crystal	symmetry	case	method	result
ZnSe with Li impurities at 10^16.89 cm⁻³, grown at 1000 °C under conditions corresponding to 0.9 on a scale from anion-poor (0) to anion-rich (1)	-	-	VASP (PBEsol with hybrid band edges)	log10 p (cm^-3) 16.73; log10 of the compensating charge density in e/cm³ 16.01; solute supersaturation Δμ -0.952 eV
cubic LaLiSb	F-43m, cubic	(110) facet	r2SCAN meta-GGA	surface energy 0.39 J m-2
GdBeB	P-6m2	-	r2SCAN meta-GGA	formation energy per atom -0.19 eV atom⁻¹
rhombohedral AgLaO2	R-3m, rhombohedral	-	r2SCAN meta-GGA	mean atomic volume 19.4 Å³/atom